{"compound": "(0001)-oriented wurtzite Al0.67Sc0.33N between shorted (110)-oriented molybdenum electrodes", "system": "8 cation planes thick, ordered alloy with zigzag chains of the rarer cation, bcc Mo strained to fit the film, abrupt single-domain model, with Sc in place of all the outermost cations at its top interface, polarized away from the top interface", "method": "r2SCAN+rVV10", "remark": "not checked against measurements", "out-of-plane strain ε_zz in the middle of the film (vs. bulk at the same in-plane lattice constants) [%]": 1.1, "mean bulk cation–anion polar displacement along the out-of-plane direction [Å]": 0.50}
{"compound": "a shorted capacitor of wurtzite ZnO (0001) between O-ended IrO2(101) electrodes", "system": "8 cation planes thick, rutile IrO2 strained to fit the film, abrupt single-domain model", "method": "r2SCAN+rVV10", "remark": "not checked against measurements", "out-of-plane strain ε_zz in the middle of the film (vs. bulk at the same in-plane lattice constants) [%]": -0.4, "mean bulk cation–anion polar displacement along the out-of-plane direction [Å]": 0.63}
{"compound": "metal–ferroelectric–metal stack (P4mm KNbO3 (001) film, IrAl (001) electrodes with Ir termination, short-circuited)", "system": "16 cation planes thick, ending in NbO2 below and KO above, CsCl-type IrAl strained to fit the film, abrupt single-domain model, polarized toward the top interface, reached by spontaneous reversal from the opposite polarity", "method": "r2SCAN+rVV10", "remark": "not checked against measurements; the electrode is strained by up to 6.1%", "out-of-plane strain ε_zz in the middle of the film (vs. bulk at the same in-plane lattice constants) [%]": -0.4}
{"compound": "capacitor stack at 0 V (film: wurtzite Al0.75Y0.25N (0001), both electrodes: Zr-terminated ZrB2 (0001))", "system": "8 cation layers, cation-ordered alloy with the minority species in zigzag chains, AlB2-structured ZrB2 strained into lattice match with the film, sharp-interface monodomain model", "method": "r2SCAN+rVV10", "remark": "not checked against measurements; the electrode is strained by up to 5.6%", "out-of-plane strain ε_zz in the middle of the film (vs. bulk at the same in-plane lattice constants) [%]": 0.6}
{"compound": "Pt(001)/P4mm-BaTiO3(001)/Pt(001) junction in short circuit", "system": "17 cation planes thick, ending in TiO2, fcc Pt strained to fit the film, abrupt single-domain model, with Al in place of all the outermost cations at its top interface, polarized toward the top interface, reached by spontaneous reversal from the opposite polarity", "method": "r2SCAN+rVV10", "remark": "not checked against measurements", "out-of-plane strain ε_zz in the middle of the film (vs. bulk at the same in-plane lattice constants) [%]": -0.6, "mean bulk cation–anion polar displacement along the out-of-plane direction [Å]": 0.14}